{"formula": "orthorhombic InNHF", "sg": "P2_12_12_1, no. 19", "xc": "HSE06+D3", "magnetic moment per atom [μB/atom]": 0.00}
{"formula": "rhombohedral LaSc2O4", "sg": "R-3m, no. 166", "xc": "DFT-r2SCAN", "magnetic moment per atom [μB/atom]": 0.00}
{"formula": "orthorhombic Zr2AlN", "sg": "Cmcm, no. 63", "xc": "DFT-r2SCAN", "magnetic moment per atom [μB/atom]": 0.00}
{"formula": "Ba12Lu22AgInO48", "sg": "P1", "xc": "DFT-r2SCAN", "magnetic moment per atom [μB/atom]": 0.00}